{"formula": "Hf6FeSe2", "sg": "P-62m", "xc": "MACE-MPA-0 (machine-learned potential)", "atomic volume [Å3/atom]": 19.0}
{"formula": "CoSe", "case": "2D sheet, parallel-stacked bilayer with Se in the hollow position", "xc": "PBEsol+DMFT", "max. long-lived d moment (PM state) [Bohr magnetons]": 0.327, "maximum equal-time d-shell moment [Bohr magnetons]": 1.527, "m*/m_band": 1.606}
{"formula": "CoPd3", "sg": "I4/mmm", "xc": "HISS", "calculated energy band gap [eV]": 0.00}
{"formula": "CrMg2MoN4", "sg": "P-3m1, #164", "case": "superlattice with a 2 + 2 repeat", "xc": "r2SCAN-L", "atomic volume [Å3/atom]": 9.2}
{"formula": "ordered Al0.5Ga0.5Te", "sg": "P4/mmm, #123", "case": "superlattice with a 3 + 3 repeat", "xc": "LDA", "remark": "doubtful: it includes the strain energy of another functional's geometry", "ΔHf [eV/atom]": -0.25}
{"formula": "CuNiYZn", "sg": "R3m, #160", "xc": "PBEsol", "atomic volume [Å3/atom]": 16.4}
{"formula": "Bi2PSbSn2Zn2", "sg": "P1, #1", "xc": "PBEsol", "ΔHf [eV/atom]": 0.02}
{"formula": "AgCuGaRuSc4", "sg": "R3m, #160", "case": "superlattice with a 1 + 1 repeat", "xc": "r2SCAN", "calculated energy band gap [eV]": 0.00}
{"formula": "VPdPt", "sg": "Pmmm", "case": "1 + 1 superlattice", "xc": "PBEsol", "Debye temperature from elastic constants [K]": 392.2}
{"formula": "Ni6SbSn", "sg": "P-6m2, #187", "case": "superlattice with a 1 + 1 repeat", "xc": "PBEsol", "calculated energy band gap [eV]": 0.00}
{"formula": "HfPd3", "sg": "Pm-3m, #221", "xc": "HSE06", "calculated energy band gap [eV]": 0.00}
{"formula": "AgCdRbSe2", "sg": "I-4m2, #119", "xc": "PBEsol", "remark": "doubtful", "harmonic mean of the directional hole effective masses [m_0]": 1.372}